Calculated properties

Compound, Space group, Case, Theory, Remark, Result
(111) Li2FeGaO4 surface, "P2/m, monoclinic", -, RPBE, -, oxygen adsorption energy calculated with the RPBE functional 2.03 eV
MgSi, "P21/m, monoclinic", helium interstitial, DFT-r2SCAN, -, interstitial helium binding energy -1.59 eV; relaxation volume of one He interstitial 8.5 Å³; difference in total cell magnetic moment (with minus without one interstitial He atom) 0.00 μB
B2 YAu, Pm-3m, -, DFT-r2SCAN, -, shear elastic modulus 35 GPa; elastic modulus 93 GPa
CuIn3P2Te2, "P-4m2, tetragonal", -, DFT-HSE06, -, computed energy band gap 0.75 eV
o-Zr3N4, -, arsenic on the zirconium site, "the study of a defect (r2SCAN, against HSE06's band edges)", -, E_f(defect) at E_F = (E_V + E_C)/2 for the most favorable chemical potentials 2.91 eV
monoclinic GaTe, "C2/m, monoclinic", -, vdW-DF3-opt2, -, area-normalized exfoliation energy 17.2 meV/Å²; single-layer E_vac − E_VBM (E_vac − E_F for a metal) 5.205 eV; isolated-layer net areal moment density m/A 0 μB per nm²; computed minimum vertical gap of the isolated monolayer minus its band gap 0.00 eV; computed bulk-to-monolayer band-gap widening 0.75 eV
RbCu7Sb8F48, "Fm-3m, cubic", without spin polarization, DFT-r2SCAN, -, ΔE_f -2.22 eV per atom
MgC20N2F28, "P-1, triclinic", sodium on the magnesium site, "the study of a defect (r2SCAN+rVV10, along one configuration coordinate)", -, FWHM of the defect emission band at 300 K 0.45 eV; Huang-Rhys factor of the defect 3.7
(101) L10 NiPt surface, -, -, DFT-r2SCAN, -, r2SCAN energy change on adsorption of H2O without dissociation -0.51 eV
Fe3Co4Al, "P4/mmm, tetragonal", -, DFT-r2SCAN, -, minimum anti-site pair energy -0.06 eV
Li2CdSb, "Fm-3m, cubic", -, r2SCAN+rVV10, -, ρ_calc 5.41 g/cm3; energy above the lowest-energy combination of other phases 107 meV atom⁻¹; cohesive energy (E_coh) 2.27 eV per atom; electronic density of states at the Fermi level N(E_F) 0.23 per eV per atom
(111) Rb2SbBr5 surface, "Pnma, orthorhombic", -, r2SCAN+rVV10, -, surface energy γ 0.21 J m⁻²
Ag8Bi7CrF32, "C2/m, monoclinic", -, r2SCAN0, -, computed energy band gap 4.95 eV
(201) Ti5Si4 surface, "P41212, tetragonal", -, DFT-PBEsol, -, surface energy γ 2.28 J m⁻²
Si2BAs, "I-42d, tetragonal", -, an optimally tuned hybrid (PBE-based), -, optimally tuned short-range exact-exchange fraction 19.5 %; position variance ⟨r²⟩ − ⟨r⟩² of the tuning Wannier function 1.78 Å²
Y7NiNb8O32, "P1, triclinic", -, r2SCANh, the magnetic order is undecided, net magnetization 0.06 μB per atom
monoclinic double perovskite Sr2CaMoO6, -, -, DFT-r2SCAN, -, ε_STH − ε_VBM 2.14 eV; stabilisation energy of the self-trapped hole relative to the delocalised hole 0.884 eV
Ti7VN8, "Fm-3m, cubic", -, r2SCAN+rVV10, -, largest atomic magnetic moment 1.42 μB; μ_0M_s 0.09 T; absolute value of the spin polarization at E_F 16 %; energy of the lowest non-ferromagnetic order relative to the ferromagnetic state 69 meV per magnetic atom
(110) KTlGeTe5 surface, "I4/mcm, tetragonal", -, r2SCAN+rVV10, -, surface energy γ 0.29 J m⁻²
KZn4As2P, "P4/mmm, tetragonal", -, DFT-HSE06, -, computed smallest direct gap 0.71 eV
Lu7Ru2S2, Imm2, -, DFT-r2SCAN, -, ρ_calc 10.26 g/cm3; energy above the lowest-energy combination of other phases 26 meV atom⁻¹; cohesive energy (E_coh) 5.42 eV per atom; electronic density of states at the Fermi level N(E_F) 0.51 per eV per atom
CuHg2BSe4, "I-4, tetragonal", -, DFT-HSE06, -, computed energy band gap 0.75 eV
(100) Sc3TaRu4 surface, "I4/mmm, tetragonal", -, DFT-r2SCAN, -, surface energy γ 2.36 J m⁻²
Al2SiTe, "I-42d, tetragonal", -, r2SCAN+rVV10, -, Wulff shape elongation 1.08; particle flatness (Wulff model) 1; Wulff area fraction of the main facet family 40 %; weighted surface energy γ̄ (Wulff shape) 0.89 J m⁻²; formation energy of a 5-nanometer particle 0.006 eV per atom; Wadell sphericity of the Wulff polyhedron 0.96